formula & symmetry & functional & electronic density of states near the Fermi level (within about 0.2 eV) [states/eV per atom] & Hill-averaged shear modulus G$_H$ [GPa] & E$_{Hill}$ [GPa] & polycrystalline Poisson's ratio ν (Hill average) & H$_V$ (empirical estimate) [GPa] & longitudinal sound speed in the polycrystalline material [km s⁻¹] \\
\hline
GaB4P4Sb & Imm2 & PBEsol & 0.049 & 102.9 & 244.9 & 0.190 & 15.53 & 8.013 \\